[LAK with a full core hole on r2SCAN geometries] melt-quenched amorphous InGaZnO4 (quench rate 270 K/ps), O atom (of a hydroxyl; neighbours Ga at 1.93 Å (which has 4 O), Ga at 2.05 Å (5 O), In at 2.57 Å (5 O); H at 0.982 Å; 0.98 Å from the defect) at interstitial H (charge +1; as a hydroxyl; nearest metals Ga at 2.3 Å, Ga at 2.5 Å, In at 3.2 Å, Ga at 3.4 Å and In at 3.5 Å), broadening of 1 eV, energy axis shifted so the ZnO peak matches experiment (remark: not checked against measurements; a learned potential made the glass; includes a lasting rearrangement of the glass): peak photoabsorption cross section in the single-peaked O K-edge spectrum = 2.26 Mb